{"compound": "dried amorphous SiO2, with strained, exposed Si and 1.4 free OH per nm²", "system": "N atom (bonded to 2 C and Hf) of intact adsorbed HfCp(NMe2)3, coverage 0.69 per nm²", "method": "r²SCAN+rVV10", "remark": "one small patch, and a learned potential made the glass; the surface is metastable, as it has a lower form; partly dissociated, with a bond stretched by over 18%", "d_min(N–C) [Å]": 1.45, "d_max(N–C) [Å]": 1.47, "interatomic distance between bonded N and Hf atoms [Å]": 2.02, "vertical position with respect to the top non-H surface atom prior to adsorption [Å]": 2.4}
{"compound": "bare Ru(0001)", "system": "N atom (bonded to 2 C and Hf, and to Ru of the surface; one of 3 alike) of intact adsorbed Hf(NEtMe)4, coverage 0.63 per nm²", "method": "r²SCAN+rVV10", "d_min(N–C) [Å]": 1.46, "d_max(N–C) [Å]": 1.47, "interatomic distance between bonded N and Hf atoms [Å]": 2.17, "distance from adsorbate N to the bonded surface Ru atom [Å]": 2.22, "vertical position with respect to the top non-H surface atom prior to adsorption [Å]": 2.3}
{"compound": "bare RuAl (110) substrate", "system": "N atom (in C4H12N2Si; bonded to 2 C and Si) of reacted SiH2(NMe2)2 (split into C4H12N2Si (on Al and Ru) and 2 × H (on Ru)), 1.00 nm⁻² coverage", "method": "r²SCAN+rVV10", "remark": "other products may be lower", "d_min(N–C) [Å]": 1.45, "d_max(N–C) [Å]": 1.46, "interatomic distance between bonded N and Si atoms [Å]": 1.73, "vertical position with respect to the top non-H surface atom prior to adsorption [Å]": 3.3}
{"compound": "HfO2 (amorphous, 6.7 surface OH per nm²)", "system": "N atom (bonded to 2 C and Zr, and to Hf of the surface) of intact adsorbed ZrCp(NMe2)3, 0.84 nm⁻² coverage", "method": "r²SCAN+rVV10", "remark": "one small patch, and a learned potential made the glass; a bond of the surface opens", "d_min(N–C) [Å]": 1.46, "d_max(N–C) [Å]": 1.47, "interatomic distance between bonded N and Zr atoms [Å]": 2.36, "distance from adsorbate N to the bonded surface Hf atom [Å]": 2.34, "vertical position with respect to the top non-H surface atom prior to adsorption [Å]": 0.8}